| Formula | System | Functional | Remark | Result |
|---|---|---|---|---|
| N at the (11-24)[1-100] symmetric tilt grain boundary in hcp Ru | 1.55 solute atoms per nm² | PBEsol | the same calculation in r2SCAN missed its lab check | segregation energy from its most stable site in bulk Ru (negative if bound) (most stable site) -1.83 eV |
| Mo(110)-(2×1) with 0.5 ML of O in threefold hollow sites | reacted AlMe2Cl (split into CH3AlCl (on Mo and O) and CH3 (on Mo)), coverage 0.89 per nm² | r2SCAN on r2SCAN+rVV10 geometries | other products may be lower | work function with the adsorbate 4.55 eV |
| alpha-aluminum fluoride | ruthenium atom occupying an aluminum lattice site | HSE06 | less sure for a partly filled d or f shell; the host's gap may be too narrow | transition level above valence band (+2/+1) 1.46 eV; transition level below conduction band (+2/+1) 9.08 eV; transition level above valence band (+1/0) 3.75 eV; transition level below conduction band (+1/0) 6.78 eV; transition level above valence band (0/-1) 6.76 eV; transition level below conduction band (0/-1) 3.77 eV |
| the aqueous cleavage of the Si-Si bond of SiH3-SiH3 (a cluster model of silicon) by water (helped by ethylenediamine) | 3 further explicit waters, etchant at 1 mol/L, associative path | r2SCAN-D4/SMD//B3LYP-D4 | this method missed its lab check | Gibbs energy of the fourth transition state relative to the separated reactants (2 H transfers, 25 °C) 48.9 kJ/mol; Gibbs energy of the product complex relative to the separated reactants (25 °C) -55.3 kJ/mol |
| trisilylamine adsorbed on fluorinated α-Al2O3(0001), with 15.3 bridging F per nm² | coverage 0.73 per nm², intact | r2SCAN+rVV10 | - | deformation energy of the surface 0.00 eV; deformation energy of the adsorbate 0.03 eV; interaction energy of the deformed adsorbate and surface -0.42 eV; nonlocal dispersion term of the adsorption energy -0.32 eV |
| the gas-phase dissociative electron attachment e⁻ + WH2F → WHF + H⁻ | - | B2GP-PLYP-D3(BJ)//ωB97X-D3(BJ) | not checked against measurements | thermochemical threshold energy at 0 K 2.49 eV |
| gas-phase abstraction Ir(EtCp)(chd) + OH → Ir(cyclo[CH2CHCHCHCHCH])(EtCp) + H2O | chd: 1,3-cyclohexadiene | ωB97X-D3(BJ) | - | Hirshfeld charge on the Ir in the first product 0.15 e; O-H distance (new bond in the second product) 0.96 Å; O-H Mayer bond order (new bond in the second product) 1.00; Hirshfeld charge on the O in the second product -0.33 e |
| an NbOI2-type monolayer of NbOCl2 | at +2% biaxial strain, relaxed from a polar start | LDA | not checked against measurements | valence band maximum relative to the vacuum above -6.086 eV; conduction band minimum relative to the vacuum above -5.293 eV |